DFT results

compound & symmetry & case & theory & remark & Fermi contact contribution to the ⁶³Cu hyperfine coupling [MHz] \\
\hline
diamond (C) & - & Cu substitutional, charge -1, spin 1, about C2v symmetry, nucleus: Cu with 8 C at 1.76 to 2.49 Å, part of the defect and with the most spin & r2SCAN on HSE06 geometries & transition-metal guests' couplings missed their lab check; much of the isotropic part may be the PAW potential's error; the orbital term is left out, and may be large & -101 \\
HfZrO4 & Pc & Cu on Hf's site, polar orthorhombic phase, Hf and Zr in alternate (001) planes, charge -1, spin 1, about C1 symmetry, nucleus: Cu with 5 O at 1.93 to 2.09 Å, part of the defect and with the most spin & hybrid DFT (HSE06) & transition-metal guests' couplings missed their lab check; much of the isotropic part may be the PAW potential's error; the orbital term is left out, and may be large & -291 \\
alpha-Al$_2$O$_3$ & #167 & Cu replacing Al, charge -1, spin 1/2, about C1 symmetry, nucleus: Cu with 6 O at 1.92 to 2.16 Å, part of the defect and with the most spin & hybrid DFT (HSE06) & transition-metal guests' couplings missed their lab check; much of the isotropic part may be the PAW potential's error; the orbital term is left out, and may be large & -242 \\
zinc-blende SiGe & F-43m & Cu on Si's site, an ordered alloy, charge -2, spin 1/2, about Cs symmetry, nucleus: Cu with 4 Ge at 2.32 to 2.36 Å, part of the defect, 2.36 Å from the atom with the most spin & PBEsol on HSE06 geometries & transition-metal guests' couplings missed their lab check; much of the isotropic part may be the PAW potential's error; the orbital term is left out, and may be large & -9.71 \\
wurtzite ZnO & #186 & Cu replacing Zn paired with a missing Zn atom, charge -1, spin 1, about Cs symmetry, nucleus: Cu with 4 O at 1.82 to 1.93 Å, part of the defect and with the most spin & hybrid DFT (HSE06) & transition-metal guests' couplings missed their lab check; much of the isotropic part may be the PAW potential's error; the orbital term is left out, and may be large & -236 \\
alpha-quartz SiO2 & P3221 & Cu on Si's site, charge +1, spin 2, about C2 symmetry, nucleus: Cu with 4 O at 1.74 to 1.99 Å, part of the defect and with the most spin & PBEsol on HSE06 geometries & transition-metal guests' couplings missed their lab check; a lower, rearranged state exists; much of the isotropic part may be the PAW potential's error; the orbital term is left out, and may be large & -70.4 \\
sinoite (Si$_2$N$_2$O) & - & Cu replacing Si, charge +1, spin 2, about C1 symmetry, nucleus: Cu with 1 O at 1.78 Å and 3 N at 1.85 to 1.97 Å, part of the defect and with the most spin & hybrid DFT (HSE06) & transition-metal guests' couplings missed their lab check; much of the isotropic part may be the PAW potential's error; the orbital term is left out, and may be large & -130 \\
beta-Ga$_2$O$_3$ & - & Cu replacing Ga, charge +1, spin 3/2, on the Ga site with 6 O at a mean 2.00 Å, about Cs symmetry, nucleus: Cu with 6 O at 1.94 to 2.03 Å, part of the defect and with the most spin & r2SCAN on HSE06 geometries & transition-metal guests' couplings missed their lab check; much of the isotropic part may be the PAW potential's error; the orbital term is left out, and may be large & -176 \\
anatase TiO2 & I41/amd & Cu on Ti's site, charge -2, spin 1/2, about C2v symmetry, nucleus: Cu with 6 O at 1.95 to 2.32 Å, part of the defect and with the most spin & hybrid DFT (HSE06) & transition-metal guests' couplings missed their lab check; much of the isotropic part may be the PAW potential's error; the orbital term is left out, and may be large & -255 \\